First-principles data

Formula  Space group  Case  Method  Remark  Result
monoclinic Cu1 Ir3  C2/m  -  DFT-r2SCAN  -  density of states within about 0.4 eV of the Fermi level 0.854 states/eV per atom
rhombohedral ordered CaMg₀.₅Zn₁.₅  R3̄m  -  MGGAC  -  density of states within about 0.4 eV of the Fermi level 0.538 states/eV per atom
A15 Ta₃Au  -  Pt dopant on a Ta site, 1 in 24  DFT-HSE06  -  density of states within about 0.4 eV of the Fermi level 0.767 states/eV per atom
L21 FeCo₂Ge  -  Rh dopant on a Co site, 1 in 16  rMS-RPBEl  doubtful: the average over energy may be far from the value at the Fermi level itself, and can even change the other way  density of states within about 0.4 eV of the Fermi level 0.661 states/eV per atom; spin polarisation near the Fermi level -51.29 %
cubic Fe4 Ta1 V1  F4̄3m  -  DFT (LDA)  doubtful  density of states within about 0.4 eV of the Fermi level 1.564 states/eV per atom; spin polarisation near the Fermi level -5.34 %
cubic Ge1 Pt7  Fm3̄m  neutral Ge on the Pt site (next to 12 Pt), 32-atom cell  r2SCAN+rVV10  -  density of states within about 0.4 eV of the Fermi level 0.809 states/eV per atom
orthorhombic Al10 Nb1 Pt4 Ta1  Cmmm  -  BLYP  -  density of states within about 0.4 eV of the Fermi level 0.410 states/eV per atom
rhombohedral Al7 Au2 Sr3  R3̄m  -  DFT-PBEsol  -  density of states within about 0.4 eV of the Fermi level 0.417 states/eV per atom; shear modulus (Hill average) 42.77 GPa; Young's modulus (Hill average) 105.3 GPa; elastic constant C11 112.9 GPa; elastic constant C12 31.21 GPa; elastic constant C13 41.38 GPa
tetragonal Cu5 Ga2 Mg1  P4/mmm  neutral Cu vacancy (14-fold site), 32-atom cell  r2SCAN+D3(BJ)  -  density of states within about 0.4 eV of the Fermi level 0.268 states/eV per atom
rhombohedral Mn4 Si1 V3  R3̄m  -  DFT-PBEsol  -  density of states within about 0.4 eV of the Fermi level 0.646 states/eV per atom; spin polarisation near the Fermi level -24.76 %; largest spin moment on one atom 0.515 μB
Pt3Pd3Zn  P63/m  neutral O interstitial, 28-atom cell  DFT-r2SCAN  -  density of states within about 0.4 eV of the Fermi level 1.096 states/eV per atom
tetragonal As1 Ga4 N2 Sb1  P4̄m2  Te dopant on a Sb site, 1 in 4  DFT-r2SCAN  doubtful  density of states within about 0.4 eV of the Fermi level 0.157 states/eV per atom